First-principles data

adsorbate-free GaN(10-10), reaction HfCl4 → HfCl3* + Cl* (dissociative adsorption), 0.99 nm² cell by r²SCAN+rVV10 -> length of the new Hf-N bond in the product 2.13 Å, length of the new Cl-Ga bond in the product 2.19 Å
the gas-phase ion-pair formation e⁻ + IrI → Ir⁺ + I⁻ + e⁻ by CCSD(T)//ωB97X-D3(BJ) (remark: not checked against measurements; a ground state's spin is unsure) -> thermochemical threshold energy at 0 K 8.29 eV
0.463 at.% P-substituted Ge (Fd-3m, impurity density 2.0×10²⁰ cm⁻³), periodic array of neutral dopants, at the undoped r2SCAN lattice, no spin-orbit coupling, conduction band edge taken at L by r²SCAN (remark: not checked against measurements) -> band velocity relative to the undoped band's (corrected for the array's band folding, at the Fermi surface) 0.98, spectral weight kept by the unfolded band (at the Fermi surface) 94 %, share of the band on P (at the Fermi surface) 1.8 %, share of the band on the replaced atom before doping (at the Fermi surface) 0.5 %
4H-carborundum, Ta interstitial by G₀W₀@r²SCAN + r²SCAN relaxation energies (remark: a lower state may be missing; spin-orbit coupling matters here, and is left out; less sure for a partly filled d or f shell; an unsure finite-size correction; the host's gap may be too narrow; not converged with the cell's size; not checked against measurements) -> transition level above valence band (+4/+3) 0.35 eV, transition level above valence band (+3/+2) 1.23 eV
the reaction C2H4* → CH2CH* + H* on Ir(111) precovered with 3.9 CH3C per nm², 1.03 nm² cell by RPBE//rev-vdW-DF2 -> activation barrier from the adsorbed reactant 0.57 eV, reverse activation barrier from the separately adsorbed products 0.59 eV, energy of the transition state less that on the clean surface, both relative to the gas 0.63 eV
amorphous SiO2 surface bearing 4.1 OH groups per nm², reaction [CH3O3S]* + HfCl4 → Cl* + [CH3O3S]HfCl3 at a full inhibitor layer of methanesulfonic acid (bound by MeSO3H + OH* → CH3SO3* + H2O; 3.4 per nm²), less one molecule per cell,, 1.45 nm² cell by rev-vdW-DF2//r²SCAN+rVV10 (remark: not checked against measurements; one patch of a glass that a learned potential made; the slab has a lower form) -> reaction energy (from the separated reactants to the adsorbed products) -0.55 eV
intermediate of the gas-phase ligand exchange Ir(acac)(cod) + AlH3 → IrH(cod) + AlH2(acac), singlet, with both the old and the new bonds; acac: acetylacetonate, cod: 1,5-cyclooctadiene by ωB97X-D3(BJ) -> Ir-O distance (bond that the reaction breaks) 2.41 Å, Ir-O Mayer bond order (bond that the reaction breaks) 0.16, Al-H distance (bond that the reaction breaks) 1.79 Å, Al-H Mayer bond order (bond that the reaction breaks) 0.46, Ir-H distance (bond that the reaction forms) 1.72 Å, Ir-H Mayer bond order (bond that the reaction forms) 0.46
bare Mo(110), pentanenitrile adsorbed, 1.12 nm² cell, gas at 10 Pa by transition-state theory on r²SCAN+rVV10 -> log10 of the equilibrium fractional coverage by the intact molecule, ignoring reactions (250 °C) 0.0
clean (10-10) surface of AlN, Ti atom (bonded to 4 Cl, and to 2 N of the surface) of intact adsorbed TiCl4, coverage 1.08 per nm² by r²SCAN ΔSCF on r²SCAN+rVV10 geometries (remark: its lab check passed, but had no case like this; partly dissociated, with a bond stretched by over 18%; its calibration, in a metal, may not carry over; less sure, as electrons probably drifted into a level that the hole pulls down; less sure for a transition metal in a compound) -> core-level Ti 2p3/2 binding energy (from the vacuum level of the adsorbate-free surface, calibrated to one measured line) 462.23 eV
amorphous indium gallium zinc oxide with an atomic ratio of In:Ga:Zn = 4:1:1, O atom (bonded to 1 In and 2 Ga at 1.89 to 2.06 Å), defect-free, quenched sample 2 by r²SCAN (remark: such values missed their lab check; a learned potential made the glass; the sign means little, as η is near 1) -> quadrupole coupling C_Q of ¹⁷O -4.62 MHz, field-gradient asymmetry η 0.90
Si(110), with one H on each top Si atom, etch step (*Si)(*SiH)2SiH + H(g) → (*SiH)2SiH2 + *Si• (H• breaking the Si-Si back bond), 1.25 nm² cell by r²SCAN+rVV10 -> change in the cell's outward dipole (with the products adsorbed, from the surface before the step) -0.03 e Å
gaseous Ru(PF3)4⁻, doublet, anion of: tetrakis(trifluorophosphine)ruthenium by ωB97X-D3(BJ) -> Hirshfeld charge on the Ru atom -0.12 e, least positive Hirshfeld charge on one trifluorophosphine ligand -0.24 e, most positive Hirshfeld charge on one trifluorophosphine ligand -0.16 e, Hirshfeld spin population on the Ru atom 0.57, lowest Hirshfeld spin population on one trifluorophosphine ligand 0.09, highest Hirshfeld spin population on one trifluorophosphine ligand 0.11
amorphous InGaZnO4 (cooled at 3 K/ps), O atom (neighbours Zn at 2.05 Å (which has 5 O), In at 2.10 Å (5 O), Zn at 2.14 Å (6 O), In at 2.45 Å (5 O); 2.91 Å from the defect) at an O vacancy (charge +1; the missing O was bonded to 3 In; nearest metals In at 1.8 Å, In at 2.3 Å, In at 2.4 Å, Ga at 2.9 Å and Ga at 3.5 Å) by r²SCAN (remark: a learned potential made the glass; it may ionize in a larger cell; this form is never the stable one in HSE06) -> net s spin on the atom (in its PAW sphere) 0.010 electrons, net p spin on the atom (in its PAW sphere) 0.072 electrons
rutile (titanium(IV) oxide), defect pair of a vacancy on the Ti sublattice and a vacancy on the O sublattice, charge -1, spin 1/2, about C1 symmetry, nucleus: Ti with 6 O at 1.88 to 2.01 Å, 2.01 Å from the atom with the most spin by HSE (remark: this charge is never the stable one) -> isotropic ⁴⁷Ti hyperfine coupling a 3.68 MHz, axial ⁴⁷Ti hyperfine coupling b (A∥ = a + 2b) -0.20 MHz, quadrupole coupling eQVzz/h of ⁴⁷Ti 17.1 MHz, field-gradient asymmetry η 0.48, net spin on the atom (in its Voronoi cell) -0.029 electrons, net s spin on the atom (in its PAW sphere) -0.002 electrons
two-atom system of uncharged B and Hf in free space, lowest electronic state found, relative to the separate atoms by scalar-relativistic r²SCAN (remark: not checked against measurements; lacks spin-orbit coupling, which matters here) -> interaction energy (1.3 Å apart) 7.661 eV, interaction energy (1.4 Å apart) 3.919 eV, interaction energy (1.5 Å apart) 1.463 eV, interaction energy (1.6 Å apart) -0.243 eV, interaction energy (1.8 Å apart) -2.117 eV
aqueous Si(OH)3-OSiH3 + OH⁻ reaction (Si–O cleavage, SiO2 cluster model), 4 further explicit waters, etchant at 1 mol/L, associative path by PBE0-D3(BJ)/SMD//B3LYP-D4 (remark: this method missed its lab check) -> Gibbs energy of the reactant complex relative to the separated reactants (25 °C) -24.8 kJ/mol, Gibbs energy of the first transition state relative to the separated reactants (Si-O forms and H transfer, 25 °C) 45.1 kJ/mol, Gibbs energy of the intermediate relative to the separated reactants (adduct, 25 °C) 10.2 kJ/mol, Gibbs energy of the second transition state relative to the separated reactants (Si-O breaks, 25 °C) 32.6 kJ/mol, Gibbs energy of the product complex relative to the separated reactants (25 °C) -22.6 kJ/mol